Simulation summary

| crystal | space group | method | remark | transverse elastic wave velocity in the polycrystal [km s⁻¹] | θ$_D$^el [K] |
|---|---|---|---|---|---|
| Pb$_2$Cd$_2$S$_3$Te | Cm | LDA | doubtful: it relaxed to a cell whose proportions differ from the given one's by over 8% | 1.797 | 208.0 |
| Ca$_4$NAsTe | Cmcm | PBEsol | - | 3.097 | 354.3 |
| Al$_4$PAsSb$_2$ | P-4m2 | PBEsol | - | 3.027 | 342.4 |
| Y2SeS2 | C2/c | PET-OMat-S (machine-learned potential) | - | 2.755 | 302.4 |
| BaAs$_2$P | C2/m | r2SCAN | - | 2.186 | 240.8 |
| Be$_2$SeS | Cmmm | PET-OMAD-S (machine-learned potential) | - | 3.490 | 457.5 |
| Zn$_4$Se$_2$STe | Cm | Stillinger-Weber (force field) | - | 2.587 | 300.4 |
| Lu$_3$ScHf$_2$C$_4$ | C2 | PET-MAD-S 1.6 (machine-learned potential) | - | 2.914 | 377.8 |
| Sr2Ca2SiGeO8 | C2 | HISS | - | 3.214 | 441.1 |
| Mg4SeO3 | Pm-3m | PBEsol+D3 | - | 4.726 | 668.4 |
| VMoSi3Ge | Cm | PET-OMat-S (machine-learned potential) | - | 4.727 | 648.4 |
| SrSiAsP | I2$_1$2$_1$2$_1$ | PET-OMat-S (machine-learned potential) | - | 2.376 | 272.1 |
| Sr$_4$NiPtZn$_2$N$_2$ | I4/mmm | PET-OMat-S (machine-learned potential) | - | 2.153 | 255.1 |
| Cr2Pt3 | I4/mmm | r2SCAN | doubtful: it relaxed to a cell whose proportions differ from the given one's by over 8% | 2.304 | 312.7 |
| Mg$_5$CdPt$_4$Au$_2$ | I4/mmm | PET-OMat-S (machine-learned potential) | - | 1.982 | 257.7 |
| SrYAgSe$_3$ | Cmcm | PBEsol | - | 1.647 | 189.7 |
| NbNiGe | I4/mmm | PBEsol | - | 3.334 | 459.2 |
| Mo$_3$SiGe$_5$ | C2 | MACE-MPA-0 (machine-learned potential) | - | 3.658 | 489.3 |
| Ag2HgSiTe2Se2 | Pc | MACE-MPA-0 (machine-learned potential) | - | 1.393 | 150.7 |
| Zr2TiCo6Ge3 | Immm | PET-OMat-S (machine-learned potential) | - | 2.547 | 358.7 |
| In$_2$Si$_2$S$_3$O$_3$ | P1 | PBEsol | - | 2.942 | 379.3 |
| Sr$_2$As$_2$O$_2$Te$_2$Se | C2/m | PBEsol | - | 2.175 | 251.9 |
| CsBeAs | P4/nmm | PBEsol | - | 1.570 | 174.0 |
| BaSr$_2$Mg$_2$As$_4$ | C2/m | PET-OMat-S (machine-learned potential) | - | 2.380 | 258.4 |
| Al$_3$PAs$_2$ | P3m1 | PBEsol | - | 3.551 | 419.2 |
| Nb$_6$MoW$_5$ | Imm2 | PET-MAD-S 1.6 (machine-learned potential) | - | 2.185 | 284.5 |
| Si$_2$CGe | Fmm2 | PBEsol | - | 4.246 | 554.3 |
| B$_5$P$_2$As$_2$Sb | R3m | GFN1-xTB (tight binding) | - | 4.941 | 685.1 |
| Ba$_2$CaGeTe$_4$ | P2/m | PBEsol | - | 2.002 | 203.0 |
| Hf$_5$ZrC | Cm | PET-MAD-S 1.6 (machine-learned potential) | - | 2.379 | 287.1 |
| LaSeS | Cm | PET-OMat-S (machine-learned potential) | - | 2.076 | 226.3 |
| MgCdHgS$_3$ | Cm | r2SCAN | - | 1.895 | 218.5 |